Crystal & Case & Theory & Remark & ⁵⁷Fe principal HFCC (least of the three by magnitude) [MHz] & Intermediate-magnitude eigenvalue of the iron-57 hyperfine A-tensor [MHz] & Principal ⁵⁷Fe hyperfine coupling constant of largest magnitude [MHz] & Core spin-polarisation part of the isotropic HFCC a_iso of ⁵⁷Fe [MHz] \\
\hline
wurtzite GaN & N–Fe complex (N_i–Fe_Ga), charge +2, spin 2, about C1 symmetry, nucleus: Fe with 5 N at 1.93 to 2.04 Å, part of the defect and with the most spin & HSE06 & transition-metal guests' couplings missed their lab check; may be spin-contaminated; the orbital term is left out, and may be large & -7.04 & -11.6 & -14.9 & -31.1 \\